DFT results

Formula & System & Method & Remark & Result \\
\hline
GaN with SiO$_2$ films on its polar faces & Si atom (bonded to 2 O at 1.59 Å, 1 N at 1.82 Å and 1 Si at 2.37 Å; 1.3 Å from the defect's centre; 1.1 Å into the amorphous SiO2 from the interface at the N face (000-1) of GaN) at an O vacancy (charge 0; 1.3 Å into the amorphous SiO2 from the interface at the N face (000-1) of GaN) in a stack & PBEsol ΔSCF on HSE06 geometries & atoms' shifts narrowly missed their lab check; one small model of the interface; the frozen core made Si's shifts 12% too large in test molecules & Si 2p BE shift vs. the same atom without the defect -0.52 eV; initial-state contribution to the Si 2p core-level shift relative to the same atom without the defect -0.14 eV; final-state term of ΔE$_B$(Si 2p) relative to the same atom in the defect-free model -0.38 eV \\
SiO$_2$/Si(001) & Si atom (bonded to 1 H at 1.51 Å and 3 Si at 2.32 to 2.35 Å; bonded to the added H; 2.2 Å into the Si from the interface) at In on Si's site with added H (charge 0; 3.2 Å into the Si from the interface) in a stack & HSE06 ΔSCF & atoms' shifts narrowly missed their lab check; one small model of the interface; the frozen core made Si's shifts 12% too large in test molecules & Si 2p binding energy shift with respect to the average in the interior of defect-free silicon 0.19 eV \\
SiO$_2$/4H-SiC(11$\bar{2}$0) system with nitrogen incorporation & Si atom (bonded to 4 C at 1.88 to 1.91 Å; 4.5 Å from the defect's centre; 6.8 Å into the 4H-SiC from the interface) at interstitial H (charge +1; 4.8 Å into the 4H-SiC from the interface) in a stack & HSE06 ΔSCF & atoms' shifts narrowly missed their lab check; one small model of the interface; the frozen core made Si's shifts 12% too large in test molecules & Si 2p binding energy shift with respect to the average in the interior of defect-free 4H-SiC 0.41 eV \\